Computed values

compound	symmetry	case	functional	result
TiPtAl	P63/mmc	-	r2SCAN	volume 15.3 Å³/atom
HfLaN2	R-3m	-	PBEsol	lowest optical phonon at the zone centre (negative if imaginary) 104.2 cm⁻¹; resistivity from phonons at 300 K (in the basal plane) 14.17 μΩ cm; resistivity from phonons at 300 K (along c) 20.67 μΩ cm; electron-phonon coupling constant λ 0.435; electrons' mean free path at 300 K 8.746 nm
Al4NbTa	F-43m	lattice fixed to that of ZrNbAl4	r2SCAN	calculated band gap 0.00 eV
HfRu3Sc2Si3	Amm2	-	LAK	formation energy -0.97 eV/atom